{"formula": "PtRu₆V₅", "sg": "Immm", "case": "99Ru Mössbauer spectrum", "xc": "r2SCAN", "average Mössbauer isomer shift (IS) referenced to ruthenium metal [mm/s]": 0.01}
{"formula": "PdRu₅Ta₆", "sg": "Immm", "case": "99Ru Mössbauer spectrum", "xc": "r2SCAN", "average Mössbauer isomer shift (IS) referenced to ruthenium metal [mm/s]": 0.04}